DFT results

Ga₄CaBaO₈ in Imm2, orthorhombic, neutral Ga vacancy (V_Ga), pure-element reservoirs, 28-atom supercell / DFT-LDA (remark: doubtful: it includes the strain energy of another functional's geometry) / formation enthalpy 10.20 eV
Sn₃PbO₈(010) surface in Cmmm, orthorhombic, 3.5 Å slab / PBE+D3(BJ) (remark: doubtful: it includes the strain energy of another functional's geometry) / surface energy per unit area 1.42 J m-2
IrWO₄(100) surface in P4̄2₁m, tetragonal, 9.2 Å slab / DFT (PBE) / surface energy per unit area 1.14 J m-2
ScInSi2O7 in C2 / DFT (PBEsol) / avg. distance from Si to its 4 NNs 1.635 Å
NaSi₂ in P4₁32, cubic / DFT (PBEsol) / unit cell dimension a 6.358 Å / ρ_calc 2.046 g cm⁻³ / nearest-neighbor distance averaged over all atoms 2.610 Å / smallest interatomic separation 2.312 Å [expt.: NaSi2 (tetragonal): density = 1.32 g/cm³]
EuGe2-type CaSi₂(112̄0) surface, 7.8 Å slab / DFT (PBE) / electronic density of states near the Fermi level (within about 0.2 eV) 0.377 states/eV per atom
HfGeZrTiO8 in C2, neutral Cu interstitial, 24-atom cell, from the pure elements / WC (remark: doubtful: it includes the strain energy of another functional's geometry) / formation enthalpy 4.73 eV
AlLiS₂ in P3m1, trigonal, neutral Li self-interstitial (Liᵢ), pure-element reservoirs, 36-atom supercell / DFT (PBEsol) (remark: doubtful) / formation enthalpy -0.24 eV
Ti2Pt2AlP in R3m, Co substituting for Pt (next to 1 Al, 3 P and 4 Ti), 1 in 8 / DFT (PBEsol) / substitution energy 0.57 eV
2H-MoTe₂, 2D slab, 4L / HSE06@PBE / calculated bandgap energy 1.22 eV [expt.: MoTe2 (P63/mmc): optical gap = 1.1 eV (monolayer, direct)]
AlTa₂TiC₂ in P3m1, trigonal / PET-MAD-S 1.6 (machine-learned potential) / bulk modulus B 149 GPa
PtSSe in P3̄m1, trigonal, neutral H interstitial defect (Hᵢ), cell size N_atoms = 24 / rVV10 / electronic density of states near the Fermi level (within about 0.4 eV) 0.233 states/eV per atom